Simulation summary

formula & space group & case & functional & remark & result \\
\hline
H_i near Al$_{2}$O$_{3}$/As-terminated GaAs(001) & - & 7.3 Å into the GaAs from interface 2, the lower As-terminated (001) face of GaAs against Al2O3, bonded to 1 As + 1 Ga at charge +1, bonded to 1 Ga at charge -1 & HSE06 & one site in one model; a metastable level; this method missed its lab check & trap energy E$_{T}$ − E$_{V}$ for the +1/0 transition, with respect to the GaAs valence band 1.10 eV; E$_{CBM}$(GaAs) − ε(+1/0) 0.15 eV; Fermi level above the amorphous Al$_{2}$O$_{3}$ VBM at which charge states +1 and 0 have equal formation energy 4.79 eV; E$_{C}$ − E$_{t}$ (+1/0, a-Al$_{2}$O$_{3}$) 0.64 eV \\
the reaction Al(C2H5)3Cl* → Al(C2H5)2Cl* + C2H5* on Al-terminated D023-ZrAl3(110) & - & - & rev-vdW-DF2 & this method puts whole depositions too far uphill & energy change of the surface reaction, each species adsorbed on its own -0.64 eV \\
tetragonal HfSiO$_{4}$ & I4$_{1}$/amd, #141 & F$_{\mathrm{O}}$, μ$_{tot}$(q = 0) = 1 μB, μ$_{tot}$(q = -1) = 0 μB & r²SCAN & one charge is never the lowest (negative U) & ΔQ in the one-dimensional configuration coordinate diagram (0/-1) 2.49 amu^½ Å; max. atomic displacement, 0/-1 0.18 Å \\
amorphous InGaZnO$_{4}$ slab bearing 6.9 OH per square nanometer of surface & - & band of the O-H stretch of weakly hydrogen-bonded OH bonded to Ga (one mode per cell) at the reacting site before the step O-SiH2(NHtBu)* + H2O → O-SiH2(OH)* + tBuNH2 (earlier: SiH2(NHtBu)2 binds at O-H and loses NHtBu as tBuNH2), cell area 1.2 nm² & rev-vdW-DF2 & one small patch, and a learned potential made the glass & mean bond length ⟨r⟩ of the stretching bonds 0.972 Å \\
reaction Ru(C2H5)Cp(CO)2* → RuCp(CO)2* + C2H5* on Ru(10-11) & - & - & optB88-vdW//rev-vdW-DF2 & the same calculation in rev-vdW-DF2 missed its lab check & forward barrier E$_{a}$,fwd, referenced to the adsorbed reactant 0.86 eV \\
rutile SnO2 & P42/mnm & Cd on Sn's site, charge 0, spin 1, about D2h symmetry, nucleus: O with 2 Sn at 2.04 Å and 1 Cd at 2.12 Å, 3.02 Å from the atom with the most spin, mean of 2 alike & r2SCAN on HSE06 geometries & in a test radical the isotropic part was over 25% off the all-electron value & a$_{iso}$(¹⁷O) -26.8 MHz; ¹⁷O dipolar hyperfine coupling T (A∥ = a$_{iso}$ + 2T) -17.5 MHz \\
Zn cluster with 6 atoms on Cu(100) & - & most stable isomer not lying flat on the surface & r2SCAN+rVV10 & - & minimum Zn–Zn distance within the cluster 2.50 Å; distance to the nearest surface Cu atom 2.41 Å; net Bader charge of the cluster 0.57 e; net spin magnetization of the cluster by Hirshfeld partitioning 0.0 Bohr magnetons; adhesion energy relative to the free cluster frozen in its supported geometry (positive = bound) 9.00 eV \\
clean monoclinic ZrO$_{2}$($\bar{1}$11) slab & - & surface O atom (bonded to 3 Zr, and to Hf of the adsorbate; 0.3 Å below the adsorbate-free surface's top heavy atom) beside intact adsorbed HfI4, adsorbate coverage of 0.75 per nm² & PBEsol ΔSCF on r2SCAN+rVV10 geometries & its lab check passed, but had no case like this & BE(O 1s) relative to E$_{vac}$ of the surface prior to adsorption (single-line experimental calibration) 535.38 eV; oxygen 1s core-electron binding energy shift (ΔCEBE) from the same level in the substrate 0.04 eV \\
Si4O5N2 on Si(001) & - & Si dangling bond (backed by three Si, a centre of the Pb family) with Sb in place of the Si near the interface, 0.9 Å into the Si from interface 1 & HSE06 & one site in one model & net spin magnetic moment in charge state 0 0.00 Bohr magnetons; shortest bond length of the Sb atom, to Si, charge state 0 2.507 Å; IAO charge on the antimony atom (q = 0) -0.05 e \\
monoclinic Ga$_{2}$O$_{3}$ & - & (Fe$_{\mathrm{Ga}}$–Sn$_{\mathrm{Ga}}$) defect complex, lowest-energy structure taken separately for each charge & HSE06 & the supercell may bias an open shell's anisotropy; not checked against measurements & minimum principal component of the elastic dipole tensor for q = 0 (positive = expansive) 10.6 eV; second-largest principal component of the elastic dipole tensor for charge state 0 (positive if the defect expands the lattice) 11.6 eV; elastic dipole tensor, max. principal value (q = 0, > 0 for expansion) 14.7 eV \\
amorphous SiO$_{2}$ bearing 4.1 OH groups per square nanometer & - & surface O atom (bonded to Si, and to Hf of the adsorbate; 0.7 Å below the adsorbate-free surface's top heavy atom) beside reacted Hf(OiPr)4 (split into C9H21HfO3 (on O) and C3H7O (on Si)), adsorbate coverage of 0.34 per nm² & PBEsol ΔSCF on r2SCAN+rVV10 geometries & its lab check passed, but had no case like this; one small patch, and a learned potential made the glass; the surface is metastable, as it has a lower form; other products may be lower & BE(O 1s) relative to E$_{vac}$ of the surface prior to adsorption (single-line experimental calibration) 536.15 eV; oxygen 1s core-electron binding energy shift (ΔCEBE) from the same level in the substrate -2.01 eV \\
alpha-Al$_{2}$O$_{3}$ & - & Mg$_{\mathrm{Al}}$, μ$_{tot}$(q = +1) = 2 μB, μ$_{tot}$(q = 0) = 1 μB & HSE06 + one-dimensional multiphonon theory & the carrier changes its orbital on the way; from an extrapolated curve; such values missed their lab check badly, and real capture can be far faster & direct nonradiative multiphonon hole capture cross section at room temperature, initial charge state 0 4.4e-18 cm²; direct nonradiative multiphonon hole capture cross section at T = 150 K, initial charge state 0 1.3e-18 cm²; direct nonradiative multiphonon hole capture cross section at T = 450 K, initial charge state 0 1.3e-17 cm²; hole trapping coefficient at room temperature via direct multiphonon emission, trap charge state 0 prior to capture 3.5e-11 cm³/s; activation energy of the hole capture cross section near 300 K for charge state 0 0.07 eV \\
wurtzite GaN & P6$_{3}$mc, #186 & (P$_{\mathrm{N}}$–Be$_{\mathrm{i}}$) defect complex, charge +1, spin 1/2, about Cs symmetry, nucleus: N with 4 Ga at 1.93 to 1.95 Å, 2.89 Å from the atom with the most spin & PBEsol on HSE06 geometries & this charge is never the stable one & isotropic hyperfine parameter A$_{iso}$ of ¹⁴N 44.8 MHz; nitrogen-14 anisotropic hyperfine parameter (A∥ − a)/2 2.18 MHz; ¹⁴N quadrupole coupling constant e²qQ/h 0.06 MHz; integrated spin magnetization in the atom's Voronoi volume 0.060 electrons \\
thermal-mode ALD Ni on Ni(111) (precursor: Ni(CH$_{2}$CHCH$_{2}$)$_{2}$, co-reactant: H$_{2}$O$_{2}$) & - & doses: 10 Pa for 2 s then 100 Pa for 10 s, with 5 s purges & a mean-field microkinetic model on rev-vdW-DF2 (worse than guessing on published processes) & this model missed its lab check; may miss an oxide, with no Hubbard U; the model has no sink for the precursor's carbon, so any that stays limits growth; no growth of Ni, with solid C favoured; that may be false, as this functional puts deposition too far uphill & net Ni deposition per ALD cycle at 100 °C 0.032 atoms/nm² \\
AlH(CH$_{3}$)$_{2}$* → AlH(CH$_{3}$)* + CH$_{3}$* on the Al/Cu-terminated η2-CuAl(001) surface, indexed with b < c < a & - & - & harmonic transition-state theory on r2SCAN+rVV10//rev-vdW-DF2 & the same calculation in rev-vdW-DF2 missed its lab check on barriers; no saddle was found on the path & log10 of the forward rate constant in s⁻¹ at 200 °C 10.7; log10 of the forward rate constant in s⁻¹ at 300 °C 11.4; log10 of the forward rate constant in s⁻¹ at 400 °C 11.9; lg(k$_{rev}$/s⁻¹) at 300 °C, site-normalised, unit coverages 9.6; log₁₀ of the surface reaction probability per collision from the gas phase at 300 °C 0.0 \\
gaseous CH2(SiH3)2 & - & name: 1,3-disilapropane & G0W0@ωB97X-D3(BJ)//ωB97X-D3(BJ) & - & binding energy of occupied level 7 counted down from the HOMO, degenerate levels counted once 17.6 eV; binding energy of occupied level 8 counted down from the HOMO, degenerate levels counted once 18.0 eV \\
amorphous In-Ga oxide (In:Ga = 2:1) & - & O atom (bonded to 2 In and 1 Ga; 2.69 Å from the defect) at interstitial H (charge -1; as H on metal; nearest metals Ga at 1.6 Å, In at 2.1 Å, Ga at 3.0 Å, Ga at 3.1 Å and Ga at 3.4 Å) & HSE06 on r2SCAN geometries & such values missed their lab check; a learned potential made the glass; usually not the lowest form at this charge & oxygen-17 quadrupolar coupling C_Q 4.85 MHz \\
amorphous In-Zn oxide (In:Zn = 2:1) & - & In atom (bonded to 6 O; 2.76 Å from the defect) at interstitial H (charge +1; as a hydroxyl; nearest metals In at 2.7 Å, In at 2.8 Å, Zn at 2.8 Å, In at 2.9 Å and In at 3.1 Å) & LAK on r2SCAN geometries & such values missed their lab check, which had only other elements; a learned potential made the glass & C_Q(¹¹⁵In) 117 MHz \\
cubic Nb & Im$\bar{3}$m, #229 & vacancy-mediated migration of potassium, substituting for Nb, as a complex with a vacant Nb site & r²SCAN & - & Bader charge on K at the saddle point 0.45 e; K magnetic moment at the saddle point 0 Bohr magnetons; saddle-point relaxation volume 4.0 Å3; shortest K–Nb separation in the transition-state geometry 2.99 Å \\
first transition state in the aqueous cleavage of the Ge-Ge bond of Ge(GeH3)(OH)2-GeH3 (a cluster model of germanium) by water & - & 4 further explicit waters, in pure water, associative path; at this point: Ge-O forms and 2 H transfers & B3LYP-D4/C-PCM & - & germanium–germanium separation along the bond to the leaving group 2.446 Å; magnitude of the imaginary vibrational frequency 793 1/cm; length of the partially formed Ge-O bond 2.090 Å; forming bond–leaving group bond angle 90 ° \\
Ge–Si oxidation reaction between HO$_{2}$⁻ and the Ge(SiH$_{3}$)(OH)$_{2}$–SiH$_{3}$ molecular cluster model of SiGe in aqueous solution & - & stepwise oxidative pathway, 1 M etchant, 2 added explicit waters & PBE0-D3(BJ)/SMD//B3LYP-D4 & this method missed its lab check & Gibbs free energy change at 25 °C from the separated reactants to transition state 1 (Si-O bond-forming step) 23.5 kJ/mol; Gibbs free energy of the first intermediate (bond intact) relative to the separated reactants at 25 °C 4.0 kJ/mol; ΔG$_{TS2}$ relative to the free reactants (Ge-Si breaking, T = 25 °C) 25.5 kJ/mol; free-energy change at 25 °C from the separated reactants to the second intermediate (in which the bond is broken and the site left vacant) -0.5 kJ/mol; free energy of transition state 3 relative to the isolated reactants, Ge-O bond forming as the O-O bond breaks, 25 °C 27.3 kJ/mol \\
CoSi & P213 & B20 structure, in shear on (001) along [010], other stresses relaxed & PBEsol & - & true shear stress τ at γ = 1.4% 1.82 GPa; true shear stress τ at γ = 3.5% 4.51 GPa; true shear stress τ at γ = 7% 8.77 GPa; true shear stress τ at γ = 10.5% 12.4 GPa; true shear stress τ at γ = 14% 15.2 GPa; true shear stress τ at γ = 15.8% 15.9 GPa \\
a-Ga-Zn-O (cation ratio Ga:Zn = 5:1) & - & hydroxyl's O at interstitial H (charge -1; with two electrons trapped on metals) & HSE06 ΔSCF on r2SCAN geometries & a learned potential made the glass; without the cell's charged background, about 0.2 eV higher per unit of positive charge; some sites may ionize in a larger cell; some sites aren't minima in HSE06; most sites include a lasting rearrangement of the glass & O 1s BE shift vs. the defect-free film's O mean (average of 36 sites) 0.78 eV; O 1s core-level shift (CLS) from the mean O 1s BE of the defect-free film, minimum across 36 sites -0.17 eV; O 1s BE shift vs. the defect-free film's O mean (highest of 36 sites) 1.72 eV; mean O 1s core-level binding-energy shift over the 20 sites bonded to 2 Ga (relative to the O mean in the defect-free film) 0.84 eV; O 1s XPS binding energy shift from the oxygen average of the defect-free film, mean of the 6 sites coordinated to 2 Ga and 1 Zn 0.65 eV; O 1s XPS binding energy shift from the oxygen average of the defect-free film, mean of the 7 sites coordinated to 1 Ga and 1 Zn 0.53 eV \\
3-atom Ag cluster on bare CoSi$_{2}$(111), ending in a Si-Co-Si trilayer & - & unreacted adsorbed state & r2SCAN+rVV10 & this method missed its lab check & heaped or upright minus flat-lying energy difference 1.29 eV \\